Calculated properties

## CrTi2MoN4 [P3m1], (11-20) surface, 5.6 Å film
MACE-MPA-0 (machine-learned potential) results
surface energy σ: 1.96 J m-2